low-density a-InGaZnO4 (ρ = 4.75 g/cm³), O atom (bonded to 1 In and 2 Ga; 3.25 Å from the defect) at interstitial H (charge +1; as a hydroxyl; nearest metals Ga at 2.5 Å, Ga at 2.7 Å, In at 2.8 Å, Ga at 3.3 Å and Ga at 3.9 Å) by LAK on r²SCAN geometries (remark: such values missed their lab check; a learned potential made the glass; includes a lasting rearrangement of the glass) => quadrupole coupling C_Q of ¹⁷O 4.41 MHz
interstitial H in amorphous In-Ga-Zn oxide (In:Ga:Zn = 3:2:1), mean over sites by HSE06 (relaxed in HSE06) + transition-state theory with r²SCAN prefactors (remark: a learned potential made the glass; not checked against measurements; only 14 of 32 sites gave a value; in r2SCAN it would probably ionise first at some sites; a larger cell would probably lower r2SCAN's barrier at some sites) => log10 of the lowest-barrier hop's rate per second (charge -1, from H on metal to a hydroxyl, at 100 °C) 1.7, log10 of the lowest-barrier hop's rate per second (charge -1, from H on metal to a hydroxyl, at 250 °C) 4.9, log10 of the lowest-barrier hop's rate per second (charge -1, from H on metal to a hydroxyl, at 400 °C) 6.8
monoclinic (P21/c) Hf0.5Zr0.5O2 with Ce on 12.5% of the cation sites, stress-free, one quasi-random Hf14Zr14Ce4O64 cell by DFT (LDA) => mean static permittivity (at fixed strain) 20.1, lowest principal static permittivity (at fixed strain) 17.0, middle principal static permittivity (at fixed strain) 20.6, highest principal static permittivity (at fixed strain) 22.8
SnSe2 on ZrSe2 (antiparallel heterobilayer, AbC BaC stacking), stacking notation starts at the bottom, capitals mark anions, common in-plane lattice imposed on the layers by rev-vdW-DF2 (remark: not checked against measurements) => electrostatic potential step (vacuum above minus below) -63.4 mV, interlayer shear mode of rigid layers 11.8 cm-1, interlayer breathing mode of rigid layers 29.1 cm-1
Mg2Au in Pnma, #62, r²SCAN meta-GGA geometry, axes labelled c, a, b from longest to shortest by r²SCAN + Boltzmann transport with a constant mean free path (remark: this method missed its lab check; a component's sign depends on the scattering that is assumed; the bands' parts of the mean Hall coefficient nearly cancel, so unequal scattering could change even its sign) => ordinary weak-field Hall coefficient at 295 K (negative if electron-like) (field along a) 0.171 ×10⁻¹⁰ m³/C, ordinary weak-field Hall coefficient at 295 K (negative if electron-like) (field along b) -0.239 ×10⁻¹⁰ m³/C, ordinary weak-field Hall coefficient at 295 K (negative if electron-like) (field along c) 1.18 ×10⁻¹⁰ m³/C, ordinary weak-field Hall coefficient at 295 K (negative if electron-like) (averaged over directions) 0.371 ×10⁻¹⁰ m³/C
polar orthorhombic (Pca21) HfO2 with Nb on 3.12% of the cation sites and N on 1.56% of the anion sites, zero pressure, single Hf31NbO63N SQS realization, uniform (no nucleation or domain walls) switching via Pbcm with through-plane O displacement past the cations by DFT-PBEsol (remark: not checked against measurements) => switching barrier 160.6 meV per formula unit, energy of the reversed state relative to the start, with the dopants left in place 3.3 meV per formula unit, spontaneous polarization (half the charge switched along c) 67.4 μC/cm²
gaseous Zn(allyl)2, name: bis(allyl)zinc by CCSD(T)//ωB97X-D3(BJ) (remark: not checked against measurements) => vertical ionization energy 8.18 eV, adiabatic ionization energy 7.76 eV, adiabatic electron affinity (the anion is rearranged) 0.01 eV, anion vertical detachment energy (the anion is rearranged) 0.76 eV
LuPd2Si2 in I4/mmm by r²SCAN with spin–orbit coupling (remark: not checked against measurements) => product ρλ of resistivity and mean free path (constant mean free path, along a) 14.6 ×10⁻¹⁶ Ω m², product ρλ of resistivity and mean free path (constant mean free path, along c) 7.55 ×10⁻¹⁶ Ω m², product ρλ of resistivity and mean free path (constant mean free path, averaged over directions) 11.1 ×10⁻¹⁶ Ω m²
single Mo atom adsorbed on a pseudomorphic Au bilayer on Ru(0001) by transition-state theory on PBEsol (remark: not checked against measurements; the added element's arrangement is assumed; the prefactor is assumed, and may be tenfold off) => rate per path of hopping in the easiest direction (25 °C) 2.2e+06 s⁻¹, rate per path of hopping in the easiest direction (100 °C) 5.4e+07 s⁻¹, rate per path of hopping in the easiest direction (250 °C) 2.3e+09 s⁻¹, rate per path of hopping in the easiest direction (400 °C) 1.9e+10 s⁻¹
gaseous Fe(PF3)2⁻, quartet, anion of: bis(trifluorophosphine)iron by r²SCAN-D4//ωB97X-D3(BJ) (remark: the doublet is spin-contaminated, so the true gap may differ much) => electronic energy of the doublet relative to the quartet 0.32 eV
HF-adsorbed Si(100) (θ = 6.8 HF/nm², clean starting surface: p(2×2), buckled dimers), 1.18 nm² slab cell by rev-vdW-DF2//r²SCAN+rVV10 (remark: a rebuilt layer, which a real surface needn't reach; r2SCAN+rVV10 missed its lab check on level shifts) => shift of the vacuum level from the unmodified surface (against the potential deep in the slab) 0.64 eV
surface-hydroxylated m-ZrO2(-111) (4.5 OH_br/nm²), Zr atom (in C7H12NOZr; bonded to O, N and 5 C, and to 2 O of the surface) of the adsorbed product of the step O-Zr(C5H5)(NMe2)2* + H2O → O-Zr(C5H5)(NMe2)(OH)* + HNMe2 (earlier: ZrCp(NMe2)3 binds at O-H and loses NMe2 as HNMe2), 0.75 nm⁻² coverage by HSE06 ΔSCF on r²SCAN+rVV10 geometries (remark: not checked against measurements; the product may have lower forms; less sure for a transition metal in a compound) => core-level Zr 3d5/2 binding-energy shift (relative to Zr bonded to 3 N and 5 C in gaseous ZrCp(NMe2)3) 0.42 eV
SiCl4 adsorbed on hydroxylated wurtzite ZnO(0001), with 5.6 bridging OH per nm², coverage 0.92 per nm², intact by r²SCAN+rVV10 (remark: the slab has an unscreened polarization field; at best metastable, as a reacted form is lower in r2SCAN+rVV10; a bond of the surface opens) => shortest bond from adsorbate Si to surface O 1.69 Å, shortest hydrogen bond (O-H···Cl, from the surface's H to the acceptor) 2.33 Å, largest change in Si-Cl bond length on adsorption 0.214 Å
Cl-doped amorphous Ga-Zn-O (one Cl_O, Ga:Zn = 1:1), charge +1, as a chloride ion, with Cl bonded to Ga at 2.27 Å, Ga at 2.30 Å, Zn at 2.73 Å by DFT-r2SCAN (remark: a learned potential made the glass) => highest harmonic wavenumber of the defect's atoms, with the host held 307 cm-1, Bader charge of that Cl -0.62 e
monolayer α-In2Se3 (tetrahedral side up) sliding over monolayer α-In2Se3 (tetrahedral side down) from the AbBcA BaCcB to the AbBcA CbAaC configuration, under +1% biaxial strain, stacking listed bottom to top, anions in uppercase by DFT (LDA) (remark: not checked against measurements) => lattice constant (fixed at the lone layer's with this strain) 4.021 Å, change in the electrostatic potential step (vacuum above minus below) -85.5 mV, switchable 2D polarization (half the magnitude of the change in the vertical dipole per area) 0.379 pC/m, peak interlayer shear stress 415 MPa, 2D elastic constant C11 of one layer 67.5 N/m, 2D elastic constant C12 of one layer 26.7 N/m
uncharged aqueous species [WO2F(OH)(H2O)2], octahedral coordination, spin singlet by B3LYP-D4/C-PCM with 12 explicit outer waters => mean bond length from W to F 1.927 Å, mean bond length from W to oxo 1.746 Å, mean bond length from W to hydroxide 1.917 Å, mean bond length from W to water 2.278 Å, number of hydrogen bonds donated to the outer waters 5, number of hydrogen bonds accepted from the outer waters 6
first intermediate in Si–O bond rupture by aqueous HF2⁻ attack on a Si(OH)F2–OSiH3 cluster representing SiO2, 6 further explicit waters, etchant at 1 mol/L, associative path; at this point: adduct by ωB97M-V/SMD//B3LYP-D4 => Si-O Wiberg bond order (bond to the leaving group) 0.65, intrinsic atomic orbital charge on the central Si 1.99 e, intrinsic atomic orbital charge on the leaving O -1.01 e
OH-terminated wz-CoO(0001), 5.7 bridge-bonded OH per nm², a model for cobalt's native oxide, reaction MoF6 → MoF5* + F*, 1.40 nm² slab cell, gas phase at 10 Pa by transition-state theory on optB88-vdW//r²SCAN+rVV10 (remark: r2SCAN+rVV10 missed its lab check on sticking probabilities; a higher saddle may lie on the way; a lower path may exist; a structure isn't fully relaxed; other bonds change too; the saddle may be that of another motion; this method nearly closes the oxide's gap) => log10 of the reverse rate constant in s⁻¹ (250 °C) 8.6
hydroxylated monoclinic HfO2(-111), with 2.3 terminal OH and 2.3 bridging OH per nm², band of the bend of NH bonded to C and Hf (mixed with the skeletal bend at OH bonded to two Hf; the lower in wavenumber of 2 such; one mode per cell) at the reacting site after the step OH* + aniline → NHPh* + H2O, 1.3 nm² cell by r²SCAN+rVV10 (remark: not checked against measurements; the product may have lower forms; less sure, as it couples to atoms that were held) => infrared intensity (per cell, field normal to the surface) 37 km/mol
α-GeTe in R3m, interstitial Cr by r²SCAN+rVV10 => distance from the Cr atom to its nearest neighbour, Te (charge +2) 2.72 Å, distance from the Cr atom to its nearest neighbour, Ge (charge +1) 2.73 Å, distance from the Cr atom to its nearest neighbour, Ge (charge 0) 2.70 Å
α-quartz SiO2, Au atom occupying a Si lattice site (Au_Si), charge +1, spin 1, about C1 symmetry, nucleus: O with 1 Si at 1.65 Å and 1 Au at 1.87 Å, 1.87 Å from the atom with the most spin, the lower in isotropic coupling's size of 2 such by DFT-HSE06 => isotropic ¹⁷O hyperfine coupling a -11.4 MHz, axial ¹⁷O hyperfine coupling b (A∥ = a + 2b) -27.2 MHz, quadrupole coupling eQVzz/h of ¹⁷O 7.81 MHz, field-gradient asymmetry η 0.88, net spin on the atom (in its Voronoi cell) 0.329 electrons, net s spin on the atom (in its PAW sphere) 0.005 electrons
the aqueous conversion of [Zr(C3H6NO2)(OH)3(H2O)] (distorted octahedral, singlet, ligand bound by 1 amine N and 1 carboxyl O) to [Zr(C3H7NO2)(OH)4(H2O)] (octahedral, singlet, ligand bound by 1 carboxyl O, protonated at amine N), balanced by liquid water; ligand, in any protonation state: L-alaninate by ωB97M-V/SMD//B3LYP-D4 with no outer waters (remark: not checked against measurements) => standard Gibbs energy change at 25 °C 20.4 kJ/mol
hydrogen interstitial (H_i) in a-In-Ga-Zn-O with In:Ga:Zn = 2:2:1, structure 7, 168 atoms per cell, E_F = E_C, μ = ½E(H2) by HISS (remark: a learned potential made the glass; not checked against measurements; includes a lasting rearrangement of the glass) => formation energy at the most stable site (charge -1, as a hydroxyl beside two trapped electrons) -0.20 eV
dissociation step *CCHC(O)CCHC → *CCHC(C)O + *CHC on the (110) facet of Mo by optB88-vdW//rev-vdW-DF2 (remark: not checked against measurements) => reaction energy (each species adsorbed separately) -0.55 eV